Calculated properties

When In substituting for Sn (site 1 of 3) in Sn3PtS5Te3 in Cm (1 in 6) is calculated with rVV10, the lattice parameter along the a axis is 25.05 Å, the b is 3.821 Å, the lattice constant c is 6.733 Å, the mean dopant–neighbour distance over the 6 closest atoms is 2.833 Å and the relative change in volume per atom is -0.250 %.
We ran r2SCAN meta-GGA on Cs₂PtSSe in No. 44 and found that its lattice parameter along the a axis is 3.767 Å, its b is 10.62 Å and its lattice constant c is 7.714 Å.
When gold substituting for palladium (5-fold site) in LaPd₂Al₄Si in No. 129 (1 out of 8) is calculated with r2SCAN meta-GGA, the lattice parameter along the a axis is 6.000 Å, the lattice constant c is 8.265 Å, the mean dopant–neighbour distance over the 5 closest atoms is 2.579 Å and the relative change in volume per atom is 0.490 %.
We ran r2SCAN meta-GGA on B substituting for Ge in chalcopyrite ZnGeAs2 in I-42d (1 in 8) and found that its lattice parameter along the a axis is 5.603 Å, its lattice constant c is 11.11 Å, its mean dopant–neighbour distance over the 4 closest atoms is 2.139 Å and its relative change in volume per atom is -3.226 %.